Calculated properties

Formula & Space group & System & Method & Remark & Result \\
\hline
tetragonal SrS3 & P-421m & (100) face, 10.0 Å thin film & LDA & - & ionisation energy 5.29 eV \\
orthorhombic Al8CuRu3 & Immm & (010) face, 12.5 Å thin film & HISS & doubtful: it includes the strain energy of another functional's geometry & E_surf 1.70 J/m2 \\